Calculated properties

Nb3VO6 [P6322]; HSE; magnetic moment per atom 0.2 μB per atom
Al2Rb2Se3S [P1, triclinic], at 2 GPa; WC; calculated Eg 2.8 eV
chromium monosilicide (CrSi) [P213, cubic], +1.5% biaxial strain in the (111) plane; r²SCAN; E_strain 7.139 meV per atom; average in-plane stress (tensile positive) 6.148 GPa
Ba2Ga3Ge [Imm2]; GGA-PBEsol; ΔEf -0.6 eV per atom
PdPtFe6 [Fm-3m, cubic], +1.5% uniaxial strain along [001]; MS2; N(E) within ~0.2 eV of EF 0.987 states/eV per atom; spin polarization near EF -69.89 %; max. atomic spin moment ms 2.886 Bohr magnetons; E_strain -1.524 meV per atom; uniaxial tensile stress (negative in compression) -1.563 GPa
NbWFe2Co8 [P-4m2]; r²SCAN (remark: doubtful); ΔEf 0.0 eV per atom
chromium monoboride (CrB) [Cmcm, orthorhombic], +4.5% shear strain between [001] and [100]; MGGAC; calculated Eg 0.0 eV; vs expt.: unstrained CrB (orthorhombic, Bf type, Cmcm): band gap 0 eV (metallic, no gap)
C6H12N2Te4 [P-1, triclinic]; MN15; calculated Eg 2.7 eV